DD-r²SCAN run on 4H-SiC in P6₃mc, W interstitial defect, total spin moment of 0 μB in the +4 charge state and 1 μB in the +3 charge state (remark: an unsure charge correction; such barriers missed their lab check, and real ones can be far lower) finished: classical capture barrier from the configuration-coordinate curves (hole capture at charge +3) = 0.05 eV, Marcus capture barrier (hole capture at charge +3) = 0.06 eV
r²SCAN on r²SCAN+rVV10 geometries run on Sr in place of Hf at the 180° domain wall on (100) in polar orthorhombic (Pca21) HfO2, with the tetragonal pattern kept and the polar layers in register, charge -2, defect at (0, 0, 0) of the non-polar parent's cell, one defect per 51 Å² of wall, wall moving with oxygen staying in its cation tetrahedron (remark: not checked against measurements; depends on the cell's width) finished: barrier for the same area of wall without the defect = 0.321 eV
harmonic transition-state theory on rev-vdW-DF2 run on CH₃CC(a) → CH₂CC(a) + H(a) on the Mo(110) facet (remark: this method missed its lab check on barriers) finished: log10 of the forward rate constant in s⁻¹ (200 °C) = 6.8, log10 of the forward rate constant in s⁻¹ (300 °C) = 7.9, log10 of the forward rate constant in s⁻¹ (400 °C) = 8.6, log10 of the backward rate constant in s⁻¹ (300 °C, per site at unit coverages) = 8.2
harmonic transition-state theory on RPBE//rev-vdW-DF2 run on the reaction Al(CH3)Cl* → Al(CH3)* + Cl* on Ru(0001) finished: log10 of the forward rate constant in s⁻¹ (200 °C) = 11.9, log10 of the forward rate constant in s⁻¹ (300 °C) = 12.0, log10 of the forward rate constant in s⁻¹ (400 °C) = 12.0, log10 of the backward rate constant in s⁻¹ (300 °C, per site at unit coverages) = 9.4
B2GP-PLYP-D3(BJ)//ωB97X-D3(BJ) run on gas-phase electron-impact dissociative ionization CrO₂(NH₂)₂ + e⁻ → NH₂⁺ + CrO₂(NH₂) + 2e⁻ (remark: not checked against measurements; the double hybrid and the other functionals disagree; a structure keeps a stray imaginary mode; spin-contaminated) finished: thermochemical threshold energy at 0 K = 15.99 eV
LDA run on wurtzite-type AlN with magnesium substituted on 25% and tin on 25% of the cation sites, 0 GPa, Al₂₄Mg₁₂Sn₁₂N₄₈ quasirandom supercell, single configuration finished: static permittivity perpendicular to c (at fixed strain) = 9.62, static permittivity along c (at fixed strain) = 11.35
r2SCAN run on Pca2₁ ZrO₂ with 6.25% Sc on cation sites, compensated by vacancies on 1.56% of O sites, (001) film with ε_xx = ε_yy = +2% in the film plane, one quasirandom Zr₃₀Sc₂O₆₃ supercell, monodomain, index 1 for the long axis, index 3 for the polarization direction relative to fluorite (remark: not checked against measurements) finished: elastic constant C44 = 74 GPa, elastic constant C55 = 54 GPa, elastic constant C66 = 86 GPa
HSE06 (relaxed in HSE06) run on interstitial F in amorphous In-Ga-Zn oxide (In:Ga:Zn = 4:2:3), at a site where it rests at charge -1 as a fluoride ion, with F bonded to Zn at 2.03 Å, In at 2.16 Å, In at 2.30 Å, Fermi level at the conduction band minimum, against ½F2 (remark: a learned potential made the glass; not checked against measurements; one site in one model) finished: formation energy (charge -1) = -3.75 eV
harmonic transition-state theory on r²SCAN+rVV10//rev-vdW-DF2 run on Ni(CH₂CHCH)(ads) → Ni(ads) + CH₂CHCH(ads) on Ni(111) (remark: the same calculation in rev-vdW-DF2 missed its lab check on barriers) finished: log10 of the forward rate constant in s⁻¹ (200 °C) = 9.5, log10 of the forward rate constant in s⁻¹ (300 °C) = 10.0, log10 of the forward rate constant in s⁻¹ (400 °C) = 10.4, log10 of the backward rate constant in s⁻¹ (300 °C, per site at unit coverages) = 11.2
r²SCAN+rVV10 run on clean Si(111)-2×2 with adatoms, band of the antisymmetric Si-H stretch of SiH3 bonded to Si (2 modes per cell) at the reacting site after the step SiH4(g) → SiH3* + H* (at an adatom and the nearest rest atom (bare Si and bare Si)), 1.5 nm² surface cell (remark: not checked against measurements; this method's intensities are noisy on Si and Ge, and weak ones by twofold or more; the product may have lower forms) finished: infrared intensity (per cell, field normal to the surface) = 0.0 km/mol
optB88-vdW//rev-vdW-DF2 run on the reaction Ir(CH2CHCHCH2)(Cp)* → Ir(CH2CHCHCH2)* + (Cp)* on Ir(211) (remark: this method puts whole depositions too far uphill) finished: reaction energy (each species adsorbed separately) = -1.84 eV
r²SCAN + SOC run on IrIn₃ in P4₂/mnm, r²SCAN geometry finished: ballistic conductance per area (across the (001) plane) = 0.162 ×10¹⁵ S/m², ballistic conductance per area (across the (100) plane) = 0.133 ×10¹⁵ S/m², ballistic conductance per area (across the (110) plane) = 0.129 ×10¹⁵ S/m², ballistic conductance per area (across the (101) plane) = 0.143 ×10¹⁵ S/m², ballistic conductance per area (across the (111) plane) = 0.142 ×10¹⁵ S/m²
LAK on r²SCAN geometries run on a-InGaZnO₄ obtained at a quenching rate of 270 K ps⁻¹, H atom (neighbours Ga at 1.56 Å (which has 3 O); nearest O at 2.60 and 2.62 Å) at interstitial H (charge -1; as H on metal; nearest metals Ga at 1.6 Å, Zn at 2.5 Å, Zn at 2.8 Å, Ga at 3.1 Å and Ga at 3.2 Å) (remark: such values missed their lab check, which had only other elements; a learned potential made the glass; usually not the lowest form at this charge) finished: quadrupole coupling C_Q of ²H = 0.080 MHz, field-gradient asymmetry η = 0.02
r²SCAN+rVV10 run on tetragonal P42/nmc HfO₂ with Sc and Ta substituting 6.25% and 6.25% of the cations, respectively, 0 GPa, Hf₂₈Sc₂Ta₂O₆₄ quasirandom supercell, single configuration (remark: the cell is held, and may deform if free) finished: effective polar phonon frequency = 152 cm-1
r²SCAN + T-matrix and Boltzmann transport run on zinc-blende GaSb, substitutional Ge on the Ga site, BTE-RTA, T = 300 K, q = +1, n_def = 1e20 cm⁻³, carrier-phonon scattering not included (remark: this method missed its lab check on dopants that give free carriers; the defect's scattering is probably a little low; the change in the bonds probably reaches beyond the atoms calculated) finished: phonon frequency (below which 50% of the heat is carried) = 1.2 THz, phonon mean free path (below which 50% of the heat is carried) = 590 nm
PBEsol + Boltzmann transport run on CuS₂ in Pnnm (remark: the same calculation in r2SCAN missed its lab check) finished: phonon-limited resistivity at 373 K (along a) = 19.8 μΩ cm, phonon-limited resistivity at 373 K (along b) = 30.0 μΩ cm, phonon-limited resistivity at 373 K (along c) = 27.6 μΩ cm, phonon-limited resistivity at 373 K (averaged over directions) = 25.0 μΩ cm
rev-vdW-DF2 run on pristine (1̄11) facet of monoclinic-phase HfO₂, ordered monolayer of the carboxylic acid C7H6O2 (R-COOH → RCOO* + H*, R = phenyl, H* on a surface anion), coverage 4.58 molecules nm⁻², 2 per surface cell (remark: this kind of calculation missed its lab check; such tilts were far too large) finished: mean tilt of the tails from the surface normal = 18 degrees
RPBE run on Σ75 (7-51)[11-2] symmetric tilt grain boundary in CsCl-type RhAl (remark: not checked against measurements) finished: work of separation = 2.24 J/m²
ωB97M-V//PBE0-D3(BJ) run on the gas-phase reaction Al(CH3CH(CH2)CH3)2(iPr-amd) → Al(CH3CH(CH3)NC(CH3)NCHCH3)(CH3CH(CH2)CH3)2 + CH3, iPr-amd: N,N'-diisopropylacetamidinate (remark: not checked against measurements) finished: reaction enthalpy at 298 K = 325.6 kJ/mol
PBE0-D3(BJ) run on gaseous NbCp(CO)4 finished: shortest Nb-C distance (centre to ligand) = 2.069 Å, longest Nb-C distance (centre to ligand) = 2.446 Å, intrinsic atomic orbital charge on the central Nb = 0.48 e, Bader charge on the central Nb = 1.64 e
HSE06 run on zinc-blende CdS in F-43m, interstitial Mo (remark: a lower state may be missing; less sure for a partly filled d or f shell; this method missed its lab check) finished: transition level above valence band (+3/+2) = 1.06 eV, transition level below conduction band (+3/+2) = 1.05 eV, transition level above valence band (+2/+1) = 1.40 eV, transition level below conduction band (+2/+1) = 0.70 eV
r²SCAN-D4//ωB97X-D3(BJ) run on gas-phase dissociative ionization e⁻ + SiF3(OMe) → SiF3⁺ + OCH3 + 2 e⁻ (remark: not checked against measurements) finished: thermochemical threshold energy at 0 K = 14.29 eV
HSE06 on r²SCAN geometries run on GaN in P6₃mc, wurtzite phase, tensile loading in the [21̄1̄0] direction under 4 GPa constant confining pressure, remaining stresses relaxed, stress and strain measured from the hydrostatically compressed state (remark: not checked against measurements) finished: ideal tensile strength (estimated at r2SCAN's peak strain) = 40.8 GPa
HSE06 run on N3≡Si• dangling bond near the Si₃N₄/GaN polar-face interfaces, 5.1 Å into the amorphous Si3N4 from interface 2, the N face, (000-1), of GaN against Si3N4, total charge 0, reaction: among the atoms of Si-H + NH3, a step that breaks Si-H, Si-H and N-H and forms Si-H, Si-H and H-N (remark: one path at one site in one model; a more direct path may be much lower; not checked against measurements) finished: forward barrier = 1.87 eV, reverse barrier = 1.87 eV